With rev-vdW-DF2, we obtain for an isolated Ag adatom on H-passivated Si(111) with one H per top-layer Si atom (no chemical reaction with the support) (remark: the same calculation in r2SCAN+rVV10 missed its lab check) an energy required to remove the adatom from the surface to vacuum as a free atom of 0.47 eV.
Calculations on W/AlN(10-10) (single adatom, bare surface) (no chemical reaction with the support) with r2SCAN+rVV10 (remark: this method missed its lab check) yield an energy required to remove the adatom from the surface to vacuum as a free atom of 3.28 eV.
With HSE06+D3(BJ)//r2SCAN+rVV10, we obtain for one Sn atom adsorbed on the bare (0001) surface of α-Al2O3 (no chemical reaction with the support) (remark: the same calculation in r2SCAN+rVV10 missed its lab check) an energy required to remove the adatom from the surface to vacuum as a free atom of 1.92 eV.
With HSE06+D3(BJ)//r2SCAN+rVV10, we obtain for Pt/GaAs(110) (single adatom, bare surface) (reacted surface configurations included) (remark: the same calculation in r2SCAN+rVV10 missed its lab check; it reacts with the surface, and a lower structure may well be missing) an energy required to remove the adatom from the surface to vacuum as a free atom of 4.84 eV.
With rev-vdW-DF2, we obtain for a single Ir adatom on α-cristobalite SiO2(101) with 4.9 Si-CH3 per nm² (no chemical reaction with the support) (remark: the same calculation in r2SCAN+rVV10 missed its lab check; rests on an intact structure that is metastable against reacting with the surface) an energy required to remove the adatom from the surface to vacuum as a free atom of 0.46 eV.
Calculations on Ni/NiAl(110) (single adatom, bare surface) (no chemical reaction with the support) with r2SCAN+rVV10 (remark: this method missed its lab check) yield an energy required to remove the adatom from the surface to vacuum as a free atom of 3.65 eV.
Calculations on a single Ir adatom on bare bixbyite In2O3(111) (reacted surface configurations included) with DFT-PBEsol (remark: the same calculation in r2SCAN+rVV10 missed its lab check; it reacts with the surface, and a lower structure may well be missing) yield an energy required to remove the adatom from the surface to vacuum as a free atom of 5.43 eV.
Calculations on a single Mo adatom on β-Si3N4(0001) with 6.0 Si-H and 6.0 NH per nm² (including any reaction with the surface) with HSE06+D3(BJ)//r2SCAN+rVV10 (remark: the same calculation in r2SCAN+rVV10 missed its lab check; it reacts with the surface, and a lower structure may well be missing) yield an energy required to remove the adatom from the surface to vacuum as a free atom of 1.09 eV.
Calculations on a single Ir adatom on 4H-SiC(0001), with one H on each top Si atom (including any reaction with the surface) with rev-vdW-DF2 (remark: the same calculation in r2SCAN+rVV10 missed its lab check; it reacts with the surface, and a lower structure may well be missing) yield an energy required to remove the adatom from the surface to vacuum as a free atom of 4.88 eV.
With DFT-PBEsol, we obtain for a lone palladium adatom on otherwise adsorbate-free β-Mo2N(001) (no chemical reaction with the support) (remark: the same calculation in r2SCAN+rVV10 missed its lab check) an energy required to remove the adatom from the surface to vacuum as a free atom of 4.47 eV.
With r2SCAN+rVV10, we obtain for a single Cu atom adsorbed on monolayer 1T-HfS2 (no chemical reaction with the support) (remark: this method missed its lab check) an energy required to remove the adatom from the surface to vacuum as a free atom of 2.92 eV.
Calculations on an individual Pt adatom on the (111) face of platinum (no chemical reaction with the support) with DFT-PBEsol (remark: the same calculation in r2SCAN+rVV10 missed its lab check; the program warned about an electronic state) yield an energy required to remove the adatom from the surface to vacuum as a free atom of 4.99 eV.
With rev-vdW-DF2, we obtain for a single Ta adatom on monolayer MoS2 (unreacted with the surface) (remark: the same calculation in r2SCAN+rVV10 missed its lab check; rests on an intact structure that is metastable against reacting with the surface) an energy required to remove the adatom from the surface to vacuum as a free atom of 3.13 eV.
With rev-vdW-DF2, we obtain for a single Cu atom adsorbed on monolayer 1T-SnS2 (no chemical reaction with the support) (remark: the same calculation in r2SCAN+rVV10 missed its lab check) an energy required to remove the adatom from the surface to vacuum as a free atom of 2.93 eV.
With r2SCAN+rVV10, we obtain for a single Rh adatom on chlorinated monoclinic HfO2(-111), with 2.3 terminal Cl and 6.9 bridging Cl per nm² (reacted surface configurations included) (remark: this method missed its lab check; may include a change of the surface itself; it reacts with the surface, and a lower structure may well be missing) an energy required to remove the adatom from the surface to vacuum as a free atom of 3.36 eV.
Calculations on a single Ti adatom on bare wurtzite ZnO(10-10) (reacted surface configurations included) with HSE06+D3(BJ)//r2SCAN+rVV10 (remark: the same calculation in r2SCAN+rVV10 missed its lab check; it reacts with the surface, and a lower structure may well be missing) yield an energy required to remove the adatom from the surface to vacuum as a free atom of 6.35 eV.